Calculated properties

Within B3PW91, Al4Te2SeS (space group P3m1) (+3% biaxial strain in the (0001) plane) is found to have a computed band gap of 1.79 eV.